DFT results

At the HSE06 hybrid DFT level, SrPtGa2 (R-3m, no. 166) shows an enthalpy of formation of -0.74 eV/atom.
At the DFT (PBEsol) level, K2MnCl5Br (I4mm, no. 107) shows an enthalpy of formation of -1.45 eV/atom.
According to HSE06 hybrid DFT, LaIr2GeSi (I4mm, no. 107) (remark: doubtful: it includes the strain energy of another functional's geometry) has an enthalpy of formation of -1.09 eV/atom.
According to SCAN+rVV10, K2BaMnBr6 (P-3m1, no. 164) (remark: doubtful: it includes the strain energy of another functional's geometry) has an enthalpy of formation of -1.96 eV/atom.